Simulation summary

[HSE06 on r2SCAN geometries] amorphous In-Ga-Zn oxide (In:Ga:Zn = 1:3:6), O atom (bonded to 1 In, 1 Ga and 1 Zn; 2.99 Å from the defect) at an O vacancy holding two H (charge 0; as two H on metals; the missing O was bonded to 1 Ga and 3 Zn; nearest metals Ga at 1.6 Å, Zn at 2.1 Å, Zn at 2.2 Å, Zn at 2.7 Å and Zn at 3.4 Å) (remark: such values missed their lab check; a learned potential made the glass): ¹⁷O quadrupole coupling constant (C_Q) = 5.03 MHz
[DFT-r2SCAN] amorphous In-Ga-Zn oxide (In:Ga:Zn = 3:1:2), O atom (bonded to 3 In and 1 Zn; 2.90 Å from the defect) at an O vacancy with one H 4.0 Å away (charge -1; as H on metal; the missing O was bonded to 2 In and 2 Zn; the metals nearest to the vacant site are In at 1.3 Å, In at 1.7 Å, In at 2.8 Å, Zn at 3.8 Å and Ga at 3.8 Å) (remark: such values missed their lab check; a learned potential made the glass; metals trap two of the electrons, and in HSE06 such forms are almost never as stable as charge +1; the sign means little, as η is near 1): ¹⁷O quadrupole coupling constant (C_Q) = 3.28 MHz, ηQ = 0.94
[LAK on r2SCAN geometries] amorphous indium gallium zinc oxide with an atomic ratio of In:Ga:Zn = 2:1:3, O atom (bonded to 2 In and 2 Zn at 2.06 to 2.16 Å), non-defective cell, melt-quench realization 4 (remark: such values missed their lab check; a learned potential made the glass): ¹⁷O quadrupole coupling constant (C_Q) = 5.94 MHz
[LAK on r2SCAN geometries] amorphous indium gallium zinc oxide with an atomic ratio of In:Ga:Zn = 2:3:1, O atom (bonded to 1 In, 2 Ga and 1 Zn; 2.79 Å from the defect) at interstitial H (charge -1; as H on metal; nearest metals Ga at 1.7 Å, In at 1.9 Å, Ga at 2.8 Å, Ga at 3.0 Å and Ga at 3.0 Å) (remark: such values missed their lab check; a learned potential made the glass; usually not the lowest form at this charge): ¹⁷O quadrupole coupling constant (C_Q) = 3.27 MHz
[DFT-r2SCAN] amorphous indium gallium zinc oxide with an atomic ratio of In:Ga:Zn = 1:4:1, O atom (bonded to 3 Ga; 2.81 Å from the defect) at an O vacancy (charge +2; the missing O was bonded to 2 Ga and 1 Zn; nearest metals Ga at 2.3 Å, Zn at 2.4 Å, Ga at 2.6 Å, Ga at 3.5 Å and Ga at 3.6 Å) (remark: such values missed their lab check; a learned potential made the glass): ¹⁷O quadrupole coupling constant (C_Q) = 4.99 MHz, ηQ = 0.68
[LAK on r2SCAN geometries] amorphous gallium-zinc oxide (5:1 Ga:Zn), O atom (bonded to 2 Ga and 1 Zn; 3.00 Å from the defect) at interstitial H (charge +1; as a hydroxyl; nearest metals Ga at 2.3 Å, Zn at 2.3 Å, Ga at 2.6 Å, Ga at 2.7 Å and Ga at 2.8 Å) (remark: such values missed their lab check; a learned potential made the glass; includes a lasting rearrangement of the glass): ¹⁷O quadrupole coupling constant (C_Q) = 5.37 MHz
[DFT-r2SCAN] amorphous indium gallium zinc oxide with an atomic ratio of In:Ga:Zn = 1:2:1, O atom (bonded to 2 In, 1 Ga and 1 Zn; 3.20 Å from the defect) at an O vacancy holding two H (charge +2; as one H on metal and a hydroxyl; the missing O was bonded to 1 In, 1 Ga and 1 Zn; nearest metals Zn at 1.9 Å, Ga at 2.1 Å, In at 2.9 Å, Ga at 3.3 Å and Ga at 3.3 Å) (remark: such values missed their lab check; a learned potential made the glass): ¹⁷O quadrupole coupling constant (C_Q) = -3.53 MHz, ηQ = 0.52
[HSE06 on r2SCAN geometries] amorphous indium-zinc oxide (5:1 In:Zn), O atom (bonded to 3 In; 3.15 Å from the defect) at an O vacancy (charge +2; the missing O was bonded to 3 In; nearest metals In at 2.3 Å, In at 2.5 Å, In at 3.2 Å, In at 3.6 Å and In at 3.7 Å) (remark: such values missed their lab check; a learned potential made the glass; includes a lasting rearrangement of the glass): ¹⁷O quadrupole coupling constant (C_Q) = 5.37 MHz
[LAK on r2SCAN geometries] amorphous gallium-zinc oxide (2:1 Ga:Zn), O atom (bonded to 2 Ga and 1 Zn; 2.64 Å from the defect) at an O vacancy holding two H (charge 0; as two H on metals; the missing O was bonded to 3 Ga; nearest metals Ga at 1.8 Å, Ga at 2.1 Å, Ga at 2.2 Å, Zn at 3.4 Å and Ga at 3.5 Å) (remark: such values missed their lab check; a learned potential made the glass): ¹⁷O quadrupole coupling constant (C_Q) = -4.96 MHz
[HSE06 on r2SCAN geometries] amorphous indium gallium zinc oxide with an atomic ratio of In:Ga:Zn = 2:1:2, O atom (bonded to 2 In and 1 Ga; 3.66 Å from the defect) at an O vacancy holding two H (charge +2; as one H on metal and a hydroxyl; the missing O was bonded to 3 In and 1 Zn; nearest metals Zn at 1.9 Å, In at 2.1 Å, In at 2.2 Å, Ga at 3.7 Å and In at 3.8 Å) (remark: such values missed their lab check; a learned potential made the glass): ¹⁷O quadrupole coupling constant (C_Q) = 5.29 MHz
[DFT-r2SCAN] amorphous gallium-zinc oxide (1:2 Ga:Zn), O atom (bonded to 4 Zn; 2.73 Å from the defect) at an O vacancy holding two H (charge +2; as one H on metal and a hydroxyl; the missing O was bonded to 4 Zn; nearest metals Zn at 1.8 Å, Zn at 1.9 Å, Zn at 2.1 Å, Zn at 2.4 Å and Zn at 3.4 Å) (remark: such values missed their lab check; a learned potential made the glass): ¹⁷O quadrupole coupling constant (C_Q) = 3.62 MHz, ηQ = 0.27
[DFT-r2SCAN] amorphous indium gallium zinc oxide with an atomic ratio of In:Ga:Zn = 4:1:1, O atom (bonded to 2 In and 1 Ga; 3.69 Å from the defect) at an O vacancy (charge +2; the missing O was bonded to 2 In and 1 Ga; nearest metals In at 2.0 Å, Ga at 2.1 Å, In at 2.7 Å, Zn at 3.1 Å and Ga at 3.1 Å) (remark: such values missed their lab check; a learned potential made the glass): ¹⁷O quadrupole coupling constant (C_Q) = 4.71 MHz, ηQ = 0.70
[DFT-r2SCAN] amorphous In-Ga-Zn oxide (In:Ga:Zn = 3:1:1), O atom (bonded to 2 In and 1 Zn; to 3 In and 1 Zn without the defect; 3.45 Å from the defect) at interstitial H (charge -1; as a hydroxyl; nearest metals In at 2.6 Å, Zn at 2.8 Å, In at 2.8 Å, In at 2.9 Å and In at 3.0 Å) (remark: such values missed their lab check; a learned potential made the glass; it may ionize in a larger cell; metals trap two of the electrons, and in HSE06 such forms are almost never as stable as charge +1; includes a lasting rearrangement of the glass): ¹⁷O quadrupole coupling constant (C_Q) = 2.08 MHz, ηQ = 0.18
[LAK on r2SCAN geometries] amorphous gallium-zinc oxide (1:5 Ga:Zn), O atom (bonded to 1 Ga and 2 Zn at 1.83 to 1.98 Å) (the lower in coupling of 2 such), non-defective cell, melt-quench realization 5 (remark: such values missed their lab check; a learned potential made the glass): ¹⁷O quadrupole coupling constant (C_Q) = -4.71 MHz
[LAK on r2SCAN geometries] amorphous InGaZnO4 of low density (5.24 g/cm³), O atom (bonded to 2 In and 1 Zn; 2.86 Å from the defect) at interstitial H (charge +1; as a hydroxyl; nearest metals Zn at 2.5 Å, In at 2.7 Å, Zn at 3.0 Å, Zn at 3.1 Å and Ga at 3.4 Å) (remark: such values missed their lab check; a learned potential made the glass; includes a lasting rearrangement of the glass): ¹⁷O quadrupole coupling constant (C_Q) = 3.56 MHz
[LAK on r2SCAN geometries] amorphous-phase Ga2O3, O atom (bonded to 3 Ga; 2.85 Å from the defect) at an O vacancy (charge 0; the missing O was bonded to 3 Ga; nearest metals Ga at 1.5 Å, Ga at 1.6 Å, Ga at 2.1 Å, Ga at 3.2 Å and Ga at 3.4 Å) (remark: such values missed their lab check; a learned potential made the glass): ¹⁷O quadrupole coupling constant (C_Q) = 4.66 MHz